We ran r2SCAN on Cs2CoS2F in P-3m1 (+0.75% uniaxial strain along [0001]) and found that its average transverse strain is -0.160 %.